Computed values

At the DFT-LDA level, B4 Mo3 V1 (space group P-1) (remark: doubtful: it includes the strain energy of another functional's geometry) shows an energy relative to the ordered Pm structure of 5.103 meV/atom. At the DFT (PBEsol) level, Au2InSb (space group P21/m) (P21/m order with 60% unlike pairs) (remark: doubtful) shows an energy relative to the ordered Pm structure of 5.047 meV/atom.